DFT results

At the DD-r2SCANH with spin-orbit coupling level, the strontium silver zirconium sulfide Sr2Ag2ZrS5 (C2/m, #12) shows an excess of the smallest direct bandgap over the fundamental bandgap at the DD-r2SCANH level of 0.31 eV.
At the DD-r2SCANH with spin-orbit coupling level, chalcopyrite LiGaTe2 (I-42d) shows an excess of the smallest direct bandgap over the fundamental bandgap at the DD-r2SCANH level of 0.25 eV.
According to DD-r2SCANH with spin-orbit coupling, Ba2TaO3N (I4mm, #107) has an excess of the smallest direct bandgap over the fundamental bandgap at the DD-r2SCANH level of 0.67 eV.
According to DD-r2SCANH with spin-orbit coupling, AcCuMgS3 (Cmcm) has an excess of the smallest direct bandgap over the fundamental bandgap at the DD-r2SCANH level of 0.34 eV.
According to DD-r2SCANH, Na2LiScO2(N3)2 (C2/m, #12) has an excess of the smallest direct bandgap over the fundamental bandgap at the DD-r2SCANH level of 0.32 eV.
According to DD-r2SCANH with spin-orbit coupling, the magnesium cadmium sulfide Mg3Cd2S5 (C2, #5) has an excess of the smallest direct bandgap over the fundamental bandgap at the DD-r2SCANH level of 0.00 eV.
According to DD-r2SCANH with spin-orbit coupling, the rubidium tantalum fluoride RbTaF6 (P4_2/mcm, #132) has an excess of the smallest direct bandgap over the fundamental bandgap at the DD-r2SCANH level of 0.00 eV.
According to DD-r2SCANH with spin-orbit coupling, CsAlF4 (I41/a) has an excess of the smallest direct bandgap over the fundamental bandgap at the DD-r2SCANH level of 0.03 eV.
At the DD-r2SCANH level, LiScO2 (I41/amd) shows an excess of the smallest direct bandgap over the fundamental bandgap at the DD-r2SCANH level of 0.02 eV.
According to DD-r2SCANH with spin-orbit coupling, BaP2N4 (P6322) has an excess of the smallest direct bandgap over the fundamental bandgap at the DD-r2SCANH level of 0.16 eV.
According to DD-r2SCANH with spin-orbit coupling, LaP3O9 (C2221) has an excess of the smallest direct bandgap over the fundamental bandgap at the DD-r2SCANH level of 0.00 eV.
At the DD-r2SCANH with spin-orbit coupling level, the cesium lithium fluoride CsLi2F3 (Cmc2_1, #36) shows an excess of the smallest direct bandgap over the fundamental bandgap at the DD-r2SCANH level of 0.00 eV.
At the DD-r2SCANH with spin-orbit coupling level, Li5TaO5 (I-4) shows an excess of the smallest direct bandgap over the fundamental bandgap at the DD-r2SCANH level of 0.17 eV.
According to DD-r2SCANH with spin-orbit coupling, the beryllium tin fluoride BeSnF4 (P4/n, #85) has an excess of the smallest direct bandgap over the fundamental bandgap at the DD-r2SCANH level of 0.00 eV.
According to DD-r2SCANH with spin-orbit coupling, the strontium aluminum telluride SrAl4Te7 (Pmn2_1, #31) has an excess of the smallest direct bandgap over the fundamental bandgap at the DD-r2SCANH level of 0.01 eV.
According to DD-r2SCANH with spin-orbit coupling, the sodium lead oxide Na2Pb2O3 (I2_13, #199) has an excess of the smallest direct bandgap over the fundamental bandgap at the DD-r2SCANH level of 0.02 eV.
At the DD-r2SCANH with spin-orbit coupling level, ThGeO4 (I4_1/amd, #141) shows an excess of the smallest direct bandgap over the fundamental bandgap at the DD-r2SCANH level of 0.04 eV.
At the DD-r2SCANH with spin-orbit coupling level, Li3ZnAlS4 (P21) shows an excess of the smallest direct bandgap over the fundamental bandgap at the DD-r2SCANH level of 0.00 eV.
At the DD-r2SCANH with spin-orbit coupling level, Cu2AlBS4 (Pmn2_1, #31) shows an excess of the smallest direct bandgap over the fundamental bandgap at the DD-r2SCANH level of 0.11 eV.
At the DD-r2SCANH with spin-orbit coupling level, the sodium thorium sulfide Na2ThS3 (C2/m, #12) shows an excess of the smallest direct bandgap over the fundamental bandgap at the DD-r2SCANH level of 0.05 eV.
According to DD-r2SCANH, cubic K2SiH6 (Fm-3m, #225) has an excess of the smallest direct bandgap over the fundamental bandgap at the DD-r2SCANH level of 0.49 eV.
At the DD-r2SCANH with spin-orbit coupling level, Mg3CdS4 (Pmn21) shows an excess of the smallest direct bandgap over the fundamental bandgap at the DD-r2SCANH level of 0.00 eV.
At the DD-r2SCANH level, KMgPO4 (I-4, #82) shows an excess of the smallest direct bandgap over the fundamental bandgap at the DD-r2SCANH level of 0.00 eV.
At the DD-r2SCANH with spin-orbit coupling level, the cesium copper fluoride CsCuF4 (I4/mcm, #140) shows an excess of the smallest direct bandgap over the fundamental bandgap at the DD-r2SCANH level of 0.02 eV.